Simulation summary

compound & space group & method & E$_f$ [eV atom⁻¹] & measured \\
\hline
Ac2RuPd & Fm-3m & r2SCAN & -0.3 & - \\
FeOF & Cmcm & r²SCAN+U & -2.0 & - \\
B1 Na1 O2 & Cmc2$_1$, No. 36 & r²SCAN+rVV10 & -2.4 & B1 Na1 O2 (R-3c): formation enthalpy = -977 kJ/mol (298 K) \\
Cd1 Cs1 P1 & P$\bar{6}$m2, No. 187 & r2SCAN & -0.5 & - \\
Sc3Mg2NiSi3 & Amm2 & r2SCAN & -0.6 & - \\
TaB & I41/amd & PBE & -0.8 & - \\
Ni1 S6 Ta3 & P6$_3$/mcm, No. 193 & r2SCAN & -1.2 & - \\
Fe1 H1 Mn4 & I4/m, No. 87 & r2SCAN & 0.0 & - \\
Au3 Cd14 Na2 & R$\bar{3}$m, No. 166 & r2SCAN & -0.1 & - \\
K1 Np1 Te2 & R$\bar{3}$m, No. 166 & PBE & -0.9 & - \\
B4 Os1 W1 & Pmma, No. 51 & r2SCAN & -0.4 & - \\
Chevrel-phase SrMo$_6$S$_8$ & - & r2SCAN & -1.1 & - \\